Simulation summary

Calculations on an O atom (bonded to 1 In, 1 Ga and 1 Zn; 3.20 Å from the defect) at an O vacancy holding one H (charge -1; as H on metal; the missing O was bonded to 1 Ga and 3 Zn; nearest metals Ga at 1.7 Å, Zn at 1.8 Å, Zn at 2.1 Å, Ga at 3.7 Å and In at 3.7 Å) in InGaZnO4 (amorphous, low density, 4.75 g/cm³) with r2SCAN (remark: not checked against measurements; a learned potential made the glass; it may ionize in a larger cell; metals trap two of the electrons, and in HSE06 such forms are almost never as stable as charge +1; without the cell's charged background, about 0.2 eV higher per unit of positive charge; with the core hole its sign may differ) yield an initial-state O 1s core-level binding energy shift relative to the O average in the defect-free film of 0.24 eV and an initial-state ΔBE(O 1s) vs. the same atom without the defect of 0.09 eV.